DFT results

- Ni8Ir2Ga (C2/m): r2SCAN Drude plasma frequency 3.19 eV, √⟨v_F²⟩ 2.10 ×10⁵ m/s, ρ0λ product 12.7 ×10⁻¹⁶ Ω m², ħω_p,min 2.87 eV, largest intraband plasma frequency 3.47 eV, ρλ product along the best axis 10.5 ×10⁻¹⁶ Ω m²
- Pd5Zn2In (I4/mmm): r2SCAN Drude plasma frequency 5.30 eV, √⟨v_F²⟩ 7.49 ×10⁵ m/s, ρ0λ product 13.5 ×10⁻¹⁶ Ω m², ħω_p,min 5.11 eV, largest intraband plasma frequency 5.67 eV, ρλ product along the best axis 11.4 ×10⁻¹⁶ Ω m²
- ordered NiPdSn0.5Si0.5 (P4mm): r2SCAN Drude plasma frequency 3.34 eV, √⟨v_F²⟩ 5.79 ×10⁵ m/s, ρ0λ product 27.9 ×10⁻¹⁶ Ω m², ħω_p,min 3.22 eV, largest intraband plasma frequency 3.40 eV, ρλ product along the best axis 26.4 ×10⁻¹⁶ Ω m²
- YbSnF6 (R-3): r2SCAN Drude plasma frequency 0.78 eV, √⟨v_F²⟩ 0.87 ×10⁵ m/s, ρ0λ product 112 ×10⁻¹⁶ Ω m², ħω_p,min 0.69 eV, largest intraband plasma frequency 0.82 eV, ρλ product along the best axis 108 ×10⁻¹⁶ Ω m²
- Ac2IrHg (R-3m): r2SCAN Drude plasma frequency 3.64 eV, √⟨v_F²⟩ 4.56 ×10⁵ m/s, ρ0λ product 18.2 ×10⁻¹⁶ Ω m², ħω_p,min 3.60 eV, largest intraband plasma frequency 3.71 eV, ρλ product along the best axis 17.5 ×10⁻¹⁶ Ω m²
- Sr2Ru2CP2 (C2/m): r2SCAN Drude plasma frequency 3.31 eV, √⟨v_F²⟩ 3.81 ×10⁵ m/s, ρ0λ product 19.6 ×10⁻¹⁶ Ω m², ħω_p,min 1.95 eV, largest intraband plasma frequency 4.50 eV, ρλ product along the best axis 12.3 ×10⁻¹⁶ Ω m²
- Ca2Pt3Al5 (Cmc2_1): r2SCAN Drude plasma frequency 3.47 eV, √⟨v_F²⟩ 4.46 ×10⁵ m/s, ρ0λ product 19.5 ×10⁻¹⁶ Ω m², ħω_p,min 2.27 eV, largest intraband plasma frequency 4.71 eV, ρλ product along the best axis 11.4 ×10⁻¹⁶ Ω m²
- La2Ir2CuSi3 (Amm2): r2SCAN Drude plasma frequency 3.15 eV, √⟨v_F²⟩ 3.89 ×10⁵ m/s, ρ0λ product 22.4 ×10⁻¹⁶ Ω m², ħω_p,min 2.36 eV, largest intraband plasma frequency 3.96 eV, ρλ product along the best axis 16.7 ×10⁻¹⁶ Ω m²